Calculated properties

| Compound | System | Method | Remark | Result |
|---|---|---|---|---|
| an O vacancy with added S near the interface of SiO2 on the polar faces of 4H-SiC | 0.7 Å into the amorphous SiO2 from interface 2, the C face, (000-1), of 4H-SiC against SiO2 | HISS | one site in one model; not checked against measurements | passivation reaction energy (negative if exothermic) exchanging atoms with orthorhombic S8 (Fermi level at mid-gap of 4H-SiC) -0.79 eV; passivation reaction energy (negative if exothermic) from H2S, releasing H2 (Fermi level at mid-gap of 4H-SiC) -0.30 eV |
| O vacancy with added S near the amorphous HfO2/amorphous In3GaZn2O8 interface | in the amorphous HfO2, 0.1 Å away from interface 1 | HISS | one site in one model; a lower state of another sort isn't counted; a lower structure may be missing; includes a wider rearrangement of the stack; not checked against measurements | passivation reaction energy (negative if exothermic) exchanging atoms with orthorhombic S8 (Fermi level at mid-gap of amorphous In3GaZn2O8) 0.15 eV; passivation reaction energy (negative if exothermic) from H2S, releasing H2 (Fermi level at mid-gap of amorphous In3GaZn2O8) 0.64 eV |